Simulation summary

compound & system & method & remark & result \\
\hline
dissociation of adsorbed MoOF₃ into adsorbed MoOF₂ and F on O-precovered Mo(110) (10.7 O atoms per nm²) & 1.12 nm² cell & r²SCAN+rVV10//rev-vdW-DF2 & the same calculation in rev-vdW-DF2 missed its lab check on clean surfaces' barriers; the layer rearranges into a higher form than its reference, and a lower one may exist; an adsorbed state may be short-lived; the layer has a lower arrangement that the search missed & reverse activation energy relative to the separately adsorbed products 1.03 eV \\
O₂* → 2 O* on the Si-terminated (112) surface of tetragonal MoSi₂ with 12.1 preadsorbed O atoms per nm² & 1.24 nm² cell & RPBE//rev-vdW-DF2 & the surface itself rearranges; the layer rearranges into a higher form than its reference, and a lower one may exist; the layer has a lower arrangement that the search missed; may include a further rebuilding of the surface; the path may rise further; only an estimate, as no saddle converged & reverse activation energy relative to the separately adsorbed products 4.02 eV \\
dissociation of adsorbed SiH₄ into adsorbed SiH₃ and H on Si-precovered Rh(111) (9.9 Si atoms per nm²) & 1.01 nm² cell & RPBE//rev-vdW-DF2 & - & reverse activation energy relative to the separately adsorbed products 1.30 eV; energy of the activated complex relative to the reactant in the gas phase 0.49 eV \\
HCOOH* dissociation to CHOH* and O* on the Ru(0001) surface with 1.3 preadsorbed EtCp ligands per nm² & 1.59 nm² cell & r²SCAN+rVV10//rev-vdW-DF2 & the same calculation in rev-vdW-DF2 missed its lab check on clean surfaces' barriers; an adsorbed state may be short-lived & reverse activation energy relative to the separately adsorbed products 1.31 eV \\
reaction SiH2SiH2* → 2 SiH2* on Co/Si-terminated CoSi(100) precovered with 12.8 Si per nm² & 1.17 nm² cell & RPBE//rev-vdW-DF2 & - & reverse activation energy relative to the separately adsorbed products 1.06 eV; change in transition-state energy from the clean surface, with both energies relative to the gas 1.62 eV \\